Computed values

W on the Ti sublattice at the (131) twin in C54 TiSi2 (2.74 solute atoms per nm², with a the shortest axis and c the longest) was studied in r²SCAN (remark: the solute's site lies off the boundary plane), where its shortest W-Si distance equals 2.55 Å, its shortest W-Ti distance equals 3.16 Å, its Bader charge of the W solute equals 0.15 e and its expansion normal to the boundary, relative to the clean one equals -0.04 Å.